{"compound": "rhombohedral BaTiO3", "space_group": "R3m", "system": "Zn on Ba's site", "method": "r²SCAN with HSE06 band edges", "remark": "the carriers may be the host's own; a charge may not be stable; a further charge may be stable", "highest stable charge [e]": 4}
{"compound": "YAG (Y3Al5O12)", "space_group": "Ia-3d", "system": "Na on Y's site", "method": "DD-RSH-CAM", "remark": "a further charge may be stable", "highest stable charge [e]": 2}
{"compound": "zinc-blende ZnS", "space_group": "F-43m", "system": "interstitial Fe", "method": "DD-RSH-CAM", "remark": "a lower state may be missing; a charge may not be stable; a further charge may be stable; this method missed its lab check", "highest stable charge [e]": 3}